1. ordered Cs0.5K1.5S in P-4m2: GAM (remark: without LO-TO splitting) highest optical phonon frequency at Γ 175 cm-1
2. LiLaTe2 in R-3m: PBEsol+D3(BJ) computed lowest direct bandgap 1.916 eV